Computed values

Task: estimate the DFT (r2SCAN) result for thin SiC layer, melted and quenched, on top of an fcc-Ir(111) surface (film areal density 45×10¹⁴ cm⁻², averaged over 2 structural models, A = 102 Å²) (remark: a learned potential made the layer).
Answer: d(Ir–C), mean over bonds between added atoms and substrate 2.17 Å and d(Ir–Si), mean over bonds between added atoms and substrate 2.45 Å